DFT results

Compound  Case  Method  Remark  Strongest-binding-site segregation energy, relative to the most stable site in bulk Ir (negative if bound) [eV]
Mg at the Σ5 (210)[001] symmetric tilt grain boundary in fcc Ir  segregant areal density 1.21 nm^-2  RPBE  the same calculation in r2SCAN missed its lab check  -0.59